formula, system, method, remark, result
"cyclo[C(CH2CH3)(SiCl)CHCHCHCH](ads) → cyclo[C(CH2CH3)(Si)CHCHCHCH](ads) + Cl(ads) on the Ni-terminated (100) surface of δ-Ni2Si, indexed with b < a < c", -, r2SCAN+rVV10//rev-vdW-DF2, not checked against measurements, reaction energy (each species adsorbed separately) -0.70 eV
polar orthorhombic (Pca21) ZrO2 with Ce on 12.5% of the cation sites, "coherently strained (111) film, +2% biaxial, disorder represented by one Zr28Ce4O64 quasirandom cell, single ferroelectric domain, 1-axis long, 3-axis parallel to the fluorite-referenced polarization", DFT-PBEsol, not checked against measurements, elastic constant C11 275 GPa; elastic constant C22 349 GPa; elastic constant C33 349 GPa; elastic constant C23 119 GPa; elastic constant C13 87 GPa; elastic constant C12 106 GPa
a-In-Ga-O (cation ratio In:Ga = 2:1), "In atom (bonded to 7 O; to 6 O without the defect; 3.46 Å from the defect) at an O vacancy holding two H (charge 0; as two H on metals; the missing O was bonded to 4 In; nearest metals In at 2.1 Å, In at 2.2 Å, In at 2.6 Å, In at 2.6 Å and In at 3.5 Å)", HSE06 on r2SCAN geometries, "such values missed their lab check, which had only other elements; a learned potential made the glass", quadrupole coupling C_Q of ¹¹⁵In -147 MHz
the reaction Ir(EtCp)(cod)* → Ir(cyclo[C(CHCH3)CHCHCHCH])(cod)* + H* on Ir(111) precovered with 7.4 O per nm², "1.61 nm² cell, cod: 1,5-cyclooctadiene", rev-vdW-DF2, this method missed its lab check on clean surfaces' barriers; it binds differently on the clean surface, "energy of the transition state less that on the clean surface, both relative to the gas 0.74 eV"
Hg substituting for Al at the Σ7 (321)[-111] symmetric tilt grain boundary in fcc Al, "coverage of 1 Hg per 0.30 nm² of grain boundary, strained in tension perpendicular to the boundary at 0 K without Poisson contraction, 52-site bicrystal supercell with a smallest lateral dimension of 4.9 Å and boundaries separated by 14 Å", DFT-r2SCAN, not checked against measurements; the boundary with Hg rearranged before its highest stress, change in the ideal tensile strength from the clean boundary's -22.1 %
an extra Zn atom in amorphous SiOₓ with x = 1.75, Fermi level at mid-gap, r2SCAN+rVV10 on r2SCAN geometries, not checked against measurements; the glass is a bond-switching model; no lower charge was tried, most stable charge state 0.00 e
the reaction SiCl2I* → SiClI* + Cl* on Si-terminated NiSi2(111), -, r2SCAN+rVV10//rev-vdW-DF2, the same calculation in rev-vdW-DF2 missed its lab check, activation barrier from the adsorbed reactant 0.97 eV
amorphous SiOCN with 11% H (modelled as Si40O40N18C10H14), "one CH4 molecule, at one cell's bottleneck, in a ring of 9 Si, 6 N and 3 O atoms, centred 1.74 Å from the nearest atom of the undisturbed glass, closest contact H to H 1.84 Å", rev-vdW-DF2 on r2SCAN+rVV10 geometries, not checked against measurements; the glass is a bond-switching model, "barrier to permeation (highest point of the easiest path through the glass, relative to the free gas) 1.41 eV; barrier to diffusion (highest point of the easiest path through the glass, relative to the lowest site) 1.78 eV"
oxygen vacancy near the a-SiO2/a-InGaZnO4 interface (model 2), "z = 2.9 Å into a-SiO2 (z = 0 at interface 1), bonding neighbors: 2 Si", DFT-r2SCAN, one site in one model; the defect moves or rebonds away from this site; includes a wider rearrangement of the stack; the carrier is trapped on other atoms nearby; not converged with the cell's size; the same calculation in HSE06 missed its lab check, effective correlation energy U (charge +1) -0.25 eV
β-Si3N4(0001) with 6.0 OH/nm² and 6.0 NH/nm², "band of the bend of NH bonded to two Si (mixed with the torsion of OH bonded to Si; bend of OH bonded to Si; the lower in wavenumber of 2 such; 9 modes per cell), cell covering 1.5 square nanometres", r2SCAN+rVV10, such values missed their lab check in r2SCAN+rVV10, harmonic wavenumber (intensity-weighted mean) 812 cm-1; harmonic wavenumber with D in place of H 599 cm-1
aqueous cleavage of the B-N bond of B(NH2)(OH)-NHB(NH2)2 (a cluster model of boron nitride) by acid hydrolysis with H3O⁺, "1 M etchant, 3 more waters treated explicitly, associative channel", PBE0-D3(BJ)/SMD//B3LYP-D4, "this method missed its lab check; probably overstates the barrier, as another protonated group would leave first", "Gibbs energy barrier at 25 °C (largest rise from the reactants or any minimum reached first) 38.7 kJ/mol; log10 of the Eyring rate per bond in s⁻¹ (25 °C, 1 mol/L of etchant) 6.0"
gaseous Ga(acac)⁺, "doublet, cation of: (acetylacetonato)gallium", ωB97X-D3(BJ), -, Ga-O distance (center to ligand) 1.843 Å; O-Ga-O angle 100 degrees
"Mo(110), with half a layer of O in threefold hollows (2×1)", "surface Mo atom (bonded to 2 O and 10 Mo, and to C of the adsorbate; 1.1 Å below the adsorbate-free surface's top heavy atom) beside reacted AlMe2Cl (split into CH3AlCl (on Mo and O) and CH3 (on Mo)), coverage 0.89 per nm²", r2SCAN+rVV10, other products may be lower, shortest bond length Mo-O 2.06 Å; longest bond length Mo-O 2.08 Å; shortest bond length Mo-Mo 2.61 Å; longest bond length Mo-Mo 3.17 Å; bond length Mo-C (to the adsorbate) 2.45 Å
"Cl-capped silicon (100)-(2×1) surface, one Cl on each atom of the dimers", "reaction SiH4 → SiH3* + H* (opening one of the surface's Si-Si bonds), cell footprint 1.18 nm²", r2SCAN+rVV10, -, Si-Si distance at the transition state (a bond that the reaction forms) 2.71 Å; H-Si distance at the transition state (a bond that the reaction forms) 1.99 Å; Si-H distance at the transition state (a bond that the reaction breaks) 1.90 Å; Si-Si distance at the transition state (a bond that the reaction breaks) 2.87 Å; lower bound on the transition state's imaginary frequency 1017 cm-1
H-passivated Si0.5Ge0.5(100)-2×1 (one H on every dimer atom) after an uptake of 3.3 HCl/nm², "recoil ejection of SiCl3 from the surface, T = 0 K, supercell area 1.22 nm², one trajectory following a 4.139 eV outward normal recoil of the whole SiCl3 species, with its Si atom 1.19 Å deeper than the topmost atom and 1 Si–Ge bond to the surface", r2SCAN molecular dynamics, -, force pulling the SiCl3 back (at 22.79 fs) 1.86 eV/Å; force pulling the SiCl3 back (at 46.99 fs) 1.90 eV/Å; force pulling the SiCl3 back (at 75.59 fs) 1.78 eV/Å; force pulling the SiCl3 back (at 112.99 fs) 1.44 eV/Å; force pulling the SiCl3 back (at 170.19 fs) 0.41 eV/Å
the product complex of the gas-phase reaction Hf(CH3O)3Cp + Si(OH)2(OSiH3)2 → Hf(OSi(OH)(OSiH3)2)(CH3O)2Cp + CH3OH, singlet; second reactant: a molecular model of a geminal silanol; surface modeled: silica, ωB97M-V//ωB97X-D3(BJ), not checked against measurements, enthalpy at 298 K relative to the separated reactants -91.0 kJ/mol